At the HSE06 level, monoclinic NbSe₂Cl₂ [C2/m, No. 12] shows a theoretical least direct gap of 1.59 eV.
According to HSE06, YAuO2 [R-3m] has a theoretical least direct gap of 3.61 eV and a theoretical band gap with spin-orbit coupling of 3.33 eV.
At the r²SCAN level, orthorhombic Na-Au-Bi compound Na₂AuBi [Cmcm, No. 63] shows a theoretical least direct gap of 0.59 eV.
At the HSE06 level, Ba2BiSbO6 [R-3] shows a theoretical least direct gap of 3.98 eV.
At the HSE06 level, monoclinic NbSCl₂ [C2, No. 5] shows a theoretical least direct gap of 1.70 eV.
At the optB86b-vdW level, orthorhombic indium(I) iodide [Cmcm, No. 63] shows a theoretical least direct gap of 1.21 eV.
At the r2SCAN+rVV10 level, rhombohedral Cs₄BeP₂ (cesium beryllium phosphide) [R3̄m, No. 166] shows a theoretical least direct gap of 1.69 eV.
According to HSE06, tetragonal lead fluoroiodide [P4/nmm, No. 129] has a theoretical least direct gap of 3.19 eV, a density of 6.70 g/cm³ and an energy above competing phases of 12 meV/atom.